First-principles data

At the GGA-PBEsol level, As3Se2 (R-3m) shows a lowest optical phonon at the zone centre (negative if imaginary) of 48.54 cm⁻¹.